Calculated properties

α-aluminium oxide [R$\bar{3}$c, No. 167], complex of a Ga atom occupying an Al lattice site and an O vacancy, ground-state configuration in each charge state; DFT-r2SCAN (remark: not checked against measurements); lowest principal value of the elastic dipole (positive if it expands the crystal) (charge 0) -2.1 eV; middle principal value of the elastic dipole (positive if it expands the crystal) (charge 0) 2.6 eV; highest principal value of the elastic dipole (positive if it expands the crystal) (charge 0) 5.8 eV
wurtzite GaN [P63mc], Zn on Ga's site next to interstitial F, in its lowest form at each charge; DFT-HSE06 (remark: not checked against measurements); lowest principal value of the elastic dipole (positive if it expands the crystal) (charge -1, Fermi level at the valence band top) 11.1 eV; middle principal value of the elastic dipole (positive if it expands the crystal) (charge -1, Fermi level at the valence band top) 12.4 eV; highest principal value of the elastic dipole (positive if it expands the crystal) (charge -1, Fermi level at the valence band top) 20.4 eV
hafnon (hafnium orthosilicate), interstitial Al atom, ground-state configuration along the migration path; DFT-HSE06 (remark: a rival form or path lies close; not checked against measurements); lowest principal value of the elastic dipole (positive if it expands the crystal) (charge +1, Fermi level at the valence band top) 15.0 eV; middle principal value of the elastic dipole (positive if it expands the crystal) (charge +1, Fermi level at the valence band top) 16.6 eV; highest principal value of the elastic dipole (positive if it expands the crystal) (charge +1, Fermi level at the valence band top) 24.8 eV
C-type scandium(III) oxide, interstitial Cu atom, ground-state configuration along the migration path; DFT-HSE06 (remark: a rival form or path lies close; the supercell may bias an open shell's anisotropy; not checked against measurements); lowest principal value of the elastic dipole (positive if it expands the crystal) (charge +2, Fermi level at the valence band top) 5.8 eV; middle principal value of the elastic dipole (positive if it expands the crystal) (charge +2, Fermi level at the valence band top) 10.6 eV; highest principal value of the elastic dipole (positive if it expands the crystal) (charge +2, Fermi level at the valence band top) 13.2 eV
disilicon dinitride oxide [Cmc2$_{1}$, No. 36], complex of an Al atom occupying a Si lattice site and an Al atom occupying a Si lattice site, ground-state configuration in each charge state; DD-r2SCAN (remark: the supercell may bias an open shell's anisotropy; not checked against measurements); lowest principal value of the elastic dipole (positive if it expands the crystal) (charge -1, Fermi level at the valence band top) 8.5 eV; middle principal value of the elastic dipole (positive if it expands the crystal) (charge -1, Fermi level at the valence band top) 15.3 eV; highest principal value of the elastic dipole (positive if it expands the crystal) (charge -1, Fermi level at the valence band top) 18.6 eV
4H-silicon carbide, complex of a vanadium atom occupying a Si lattice site and an interstitial H atom, ground-state configuration in each charge state; DFT-r2SCAN (remark: not checked against measurements); lowest principal value of the elastic dipole (positive if it expands the crystal) (charge +1, Fermi level at the valence band top) 4.2 eV; middle principal value of the elastic dipole (positive if it expands the crystal) (charge +1, Fermi level at the valence band top) 13.4 eV; highest principal value of the elastic dipole (positive if it expands the crystal) (charge +1, Fermi level at the valence band top) 14.0 eV
m-hafnium dioxide, complex of a Si atom occupying a Hf lattice site and a Si atom occupying a Hf lattice site, ground-state configuration in each charge state; DD-r2SCAN (remark: not checked against measurements); lowest principal value of the elastic dipole (positive if it expands the crystal) (charge -2, Fermi level at the valence band top) -11.5 eV; middle principal value of the elastic dipole (positive if it expands the crystal) (charge -2, Fermi level at the valence band top) 13.5 eV; highest principal value of the elastic dipole (positive if it expands the crystal) (charge -2, Fermi level at the valence band top) 14.5 eV
monoclinic zirconium oxide [P2$_{1}$/c, No. 14], complex of a Ta atom occupying a Zr lattice site and an interstitial H atom, ground-state configuration in each charge state; DD-r2SCAN (remark: not checked against measurements); lowest principal value of the elastic dipole (positive if it expands the crystal) (charge 0) -6.2 eV; middle principal value of the elastic dipole (positive if it expands the crystal) (charge 0) -2.6 eV; highest principal value of the elastic dipole (positive if it expands the crystal) (charge 0) -1.3 eV
cubic gallium(III) arsenide, complex of a Hf atom occupying a Ga lattice site and a Ga vacancy, ground-state configuration along the migration path; DFT-HSE06 (remark: a rival form or path lies close; the same calculation in r2SCAN missed its lab check); lowest principal value of the elastic dipole (positive if it expands the crystal) (charge -2, Fermi level at the valence band top) -3.0 eV; middle principal value of the elastic dipole (positive if it expands the crystal) (charge -2, Fermi level at the valence band top) -1.0 eV; highest principal value of the elastic dipole (positive if it expands the crystal) (charge -2, Fermi level at the valence band top) -0.7 eV
fcc elemental silver, complex of In on a lattice site and a lattice vacancy, ground-state configuration along the migration path; DFT-PBEsol (remark: a rival form or path lies close; this method missed its lab check); lowest principal value of the elastic dipole (positive if it expands the crystal) -1.4 eV; middle principal value of the elastic dipole (positive if it expands the crystal) -1.4 eV; highest principal value of the elastic dipole (positive if it expands the crystal) -0.9 eV
α-quartz silicon dioxide, complex of a Hf atom occupying a Si lattice site and an interstitial H atom, ground-state configuration in each charge state; DFT-r2SCAN (remark: not checked against measurements); lowest principal value of the elastic dipole (positive if it expands the crystal) (charge -1, Fermi level at the valence band top) 3.0 eV; middle principal value of the elastic dipole (positive if it expands the crystal) (charge -1, Fermi level at the valence band top) 7.4 eV; highest principal value of the elastic dipole (positive if it expands the crystal) (charge -1, Fermi level at the valence band top) 10.6 eV
ZB indium(III) phosphide, complex of a Cd atom occupying an In lattice site and an interstitial H atom, ground-state configuration in each charge state; DFT-HSE06; lowest principal value of the elastic dipole (positive if it expands the crystal) (charge 0) 4.5 eV; middle principal value of the elastic dipole (positive if it expands the crystal) (charge 0) 4.5 eV; highest principal value of the elastic dipole (positive if it expands the crystal) (charge 0) 6.0 eV
rutile germanium oxide [P4$_{2}$/mnm, No. 136], interstitial S atom, ground-state configuration along the migration path; DFT-PBEsol (remark: a rival form or path lies close; not checked against measurements); lowest principal value of the elastic dipole (positive if it expands the crystal) (charge +2, Fermi level at the valence band top) 23.9 eV; middle principal value of the elastic dipole (positive if it expands the crystal) (charge +2, Fermi level at the valence band top) 28.8 eV; highest principal value of the elastic dipole (positive if it expands the crystal) (charge +2, Fermi level at the valence band top) 33.7 eV
wurtzite zinc(II) oxide [P6$_{3}$mc, No. 186], complex of a Sn atom occupying a Zn lattice site and an interstitial H atom, ground-state configuration in each charge state; DFT-HSE06 (remark: not checked against measurements); lowest principal value of the elastic dipole (positive if it expands the crystal) (charge +1, Fermi level at the valence band top) 10.7 eV; middle principal value of the elastic dipole (positive if it expands the crystal) (charge +1, Fermi level at the valence band top) 12.2 eV; highest principal value of the elastic dipole (positive if it expands the crystal) (charge +1, Fermi level at the valence band top) 17.0 eV
wurtzite aluminum nitride, complex of a Si atom occupying an Al lattice site and a Zr atom occupying an Al lattice site, ground-state configuration in each charge state; DFT-r2SCAN (remark: not checked against measurements); lowest principal value of the elastic dipole (positive if it expands the crystal) (charge 0) 4.3 eV; middle principal value of the elastic dipole (positive if it expands the crystal) (charge 0) 10.5 eV; highest principal value of the elastic dipole (positive if it expands the crystal) (charge 0) 14.9 eV
rhombohedral LaAlO3 [R-3c], interstitial Ar, in the lowest form on its migration path; DFT-r2SCAN (remark: rough, as the host's stress is far from linear; a rival form or path lies close; not checked against measurements); lowest principal value of the elastic dipole (positive if it expands the crystal) (charge 0) 30.4 eV; middle principal value of the elastic dipole (positive if it expands the crystal) (charge 0) 35.3 eV; highest principal value of the elastic dipole (positive if it expands the crystal) (charge 0) 40.9 eV
zinc-blende gallium antimonide [F$\bar{4}$3m, No. 216], complex of a Zn atom occupying a Ga lattice site and an interstitial H atom, ground-state configuration in each charge state; DD-r2SCAN (remark: not checked against measurements); lowest principal value of the elastic dipole (positive if it expands the crystal) (charge 0) 3.4 eV; middle principal value of the elastic dipole (positive if it expands the crystal) (charge 0) 3.4 eV; highest principal value of the elastic dipole (positive if it expands the crystal) (charge 0) 4.6 eV
rock-salt magnesia, complex of a N atom occupying an O lattice site and a Na atom occupying a Mg lattice site, ground-state configuration in each charge state; DFT-r2SCAN (remark: the supercell may bias an open shell's anisotropy; not checked against measurements); lowest principal value of the elastic dipole (positive if it expands the crystal) (charge +3, Fermi level at the valence band top) 19.1 eV; middle principal value of the elastic dipole (positive if it expands the crystal) (charge +3, Fermi level at the valence band top) 25.0 eV; highest principal value of the elastic dipole (positive if it expands the crystal) (charge +3, Fermi level at the valence band top) 34.5 eV
wurtzite BeO [P63mc], Li on Be's site next to interstitial H, in its lowest form at each charge; HSEsol (remark: not checked against measurements); lowest principal value of the elastic dipole (positive if it expands the crystal) (charge +1, Fermi level at the valence band top) 6.4 eV; middle principal value of the elastic dipole (positive if it expands the crystal) (charge +1, Fermi level at the valence band top) 6.5 eV; highest principal value of the elastic dipole (positive if it expands the crystal) (charge +1, Fermi level at the valence band top) 16.1 eV
A-type lanthanum(III) oxide, complex of a Si atom occupying a La lattice site and a Zr atom occupying a La lattice site, ground-state configuration in each charge state; DD-r2SCAN (remark: not checked against measurements); lowest principal value of the elastic dipole (positive if it expands the crystal) (charge +2, Fermi level at the valence band top) -23.6 eV; middle principal value of the elastic dipole (positive if it expands the crystal) (charge +2, Fermi level at the valence band top) -19.7 eV; highest principal value of the elastic dipole (positive if it expands the crystal) (charge +2, Fermi level at the valence band top) 3.2 eV
rutile stannic oxide [P4$_{2}$/mnm, No. 136], Ir atom occupying a Sn lattice site, ground-state configuration in each charge state; DFT-HSE06 (remark: the supercell may bias an open shell's anisotropy; not checked against measurements); lowest principal value of the elastic dipole (positive if it expands the crystal) (charge +2, Fermi level at the valence band top) -9.1 eV; middle principal value of the elastic dipole (positive if it expands the crystal) (charge +2, Fermi level at the valence band top) -5.3 eV; highest principal value of the elastic dipole (positive if it expands the crystal) (charge +2, Fermi level at the valence band top) -2.6 eV
HZO [Pc, No. 7], complex of an Y atom occupying a Zr lattice site and an interstitial H atom, atomically ordered alloy, global-minimum geometry for each charge state q; DD-r2SCAN (remark: not checked against measurements); lowest principal value of the elastic dipole (positive if it expands the crystal) (charge 0) 6.9 eV; middle principal value of the elastic dipole (positive if it expands the crystal) (charge 0) 11.5 eV; highest principal value of the elastic dipole (positive if it expands the crystal) (charge 0) 13.2 eV
anatase TiO2 [I41/amd], interstitial Br, in the lowest form on its migration path; DFT-r2SCAN (remark: not checked against measurements); lowest principal value of the elastic dipole (positive if it expands the crystal) (charge -1, Fermi level at the valence band top) 11.7 eV; middle principal value of the elastic dipole (positive if it expands the crystal) (charge -1, Fermi level at the valence band top) 26.7 eV; highest principal value of the elastic dipole (positive if it expands the crystal) (charge -1, Fermi level at the valence band top) 28.5 eV
monoclinic gallia, complex of a Mg atom occupying a Ga lattice site and a Zn atom occupying a Ga lattice site, ground-state configuration in each charge state; DFT-HSE06 (remark: the pair may not be bound; not checked against measurements); lowest principal value of the elastic dipole (positive if it expands the crystal) (charge -2, Fermi level at the valence band top) 7.0 eV; middle principal value of the elastic dipole (positive if it expands the crystal) (charge -2, Fermi level at the valence band top) 7.9 eV; highest principal value of the elastic dipole (positive if it expands the crystal) (charge -2, Fermi level at the valence band top) 8.4 eV
diamond cubic Si [Fd-3m], Au on Si's site next to In on Si's site, in its lowest form at each charge; DFT-r2SCAN; lowest principal value of the elastic dipole (positive if it expands the crystal) (charge +1, Fermi level at the valence band top) 3.4 eV; middle principal value of the elastic dipole (positive if it expands the crystal) (charge +1, Fermi level at the valence band top) 7.2 eV; highest principal value of the elastic dipole (positive if it expands the crystal) (charge +1, Fermi level at the valence band top) 14.9 eV